Simulation summary

DD-RSH-CAM run on K2ZnCl4 (potassium zinc chloride) (C2/m, monoclinic) finished: computed minimum direct energy gap = 7.549 eV
DFT-r2SCAN run on Na2Al2As3 (sodium aluminum arsenide) (P2_1/c, monoclinic), (010) biaxial strain, ε = -1.2% finished: computed minimum direct energy gap = 1.526 eV
r²SCANh run on Li5BiO5 (lithium bismuth oxide) (C2/m, monoclinic) finished: computed minimum direct energy gap = 3.488 eV
DFT-HSE06 run on Pb2SnS2Te (P-3m1, trigonal) finished: computed minimum direct energy gap = 0.597 eV
HSE06+D3 run on C18H4Cl4N4S4 (P-1, triclinic), at a pressure of 2 GPa finished: computed minimum direct energy gap = 1.930 eV
HISS run on borazine (BNH2) finished: computed minimum direct energy gap = 7.314 eV, direction-averaged hole mass m_h (harmonic mean) = 4.755 mₑ
DFT-HSE06 run on KBaP (potassium barium phosphide) (F-43m, cubic), (110) biaxial strain, ε = +2.4% finished: computed minimum direct energy gap = 1.945 eV, direction-averaged hole mass m_h (harmonic mean) = 1.271 mₑ, strain energy per atom = 5.596 meV per atom, average in-plane stress (σ_xx + σ_yy)/2 (tensile > 0) = 1.026 GPa
DFT-PBEsol run on Sr3Ta2O8 (strontium tantalum oxide) (R-3m, rhombohedral), uniaxial [1-100] strain of +2%, laterally clamped finished: computed minimum direct energy gap = 4.079 eV
evGW0@r²SCAN run on K2CdSnBr6 (potassium cadmium tin bromide) (R3, rhombohedral) finished: computed minimum direct energy gap = 3.979 eV
DFT-HSE06 run on Cs2SiH6 (Fm-3m, cubic), uniaxial [001] strain of +2%, laterally clamped finished: computed minimum direct energy gap = 3.696 eV, strain energy per atom = 0.625 meV per atom, uniaxial tensile stress (negative in compression) = 0.538 GPa
DFT-HSE06 run on Pb2LiCuS2F2 (P-4m2, tetragonal), (001) biaxial strain, ε = -3.6% finished: computed minimum direct energy gap = 2.491 eV, direction-averaged hole mass m_h (harmonic mean) = 0.767 mₑ, strain energy per atom = 16.65 meV per atom, average in-plane stress (σ_xx + σ_yy)/2 (tensile > 0) = -4.045 GPa
N12-SX run on SbPOCl8 (Pnma, orthorhombic), at a pressure of 1 GPa finished: computed minimum direct energy gap = 3.337 eV
r²SCANh run on SrTi3O7 (P21/m), +2% uniaxial strain along [100], other dimensions held finished: computed minimum direct energy gap = 4.087 eV
GW (G0W0 from HSE06) run on Ge2H6O2S (Cmcm, orthorhombic) finished: computed minimum direct energy gap = 5.822 eV
PBE0 run on K2Cd2STeSe (Cm, monoclinic), (001) biaxial strain, ε = -1.5% finished: computed minimum direct energy gap = 2.823 eV
PBEsol+D3(BJ) run on CClP (I4mm), at 1.5 GPa finished: computed minimum direct energy gap = 2.326 eV